formula; case; theory; remark; log10 of the uptake rate on Cu(111) over that on Si2N2O (150 °C); log10 of the uptake rate on Cu(111) over that on Si2N2O (250 °C); log10 of the uptake rate on Cu(111) over that on Si2N2O (350 °C)
bare Cu(111) versus amorphous Si2N2O with 1.7 NH2, 3.4 OH and 3.4 NH per nm²; initial uptake of tetrakis(ethylmethylamido)hafnium with no inhibitor, precursor at 10 Pa; transition-state theory on r2SCAN+rVV10 (no better than guessing on published processes); "this method missed its lab check on sticking probabilities; first steps on ideal surfaces, not a film's selectivity; one patch of a glass that a learned potential made; the slab has a lower form; this approach missed its lab check on selectivity; uptake on Cu(111) may be too high; uptake on Si2N2O may be too high"; 0.0; 0.0; 0.0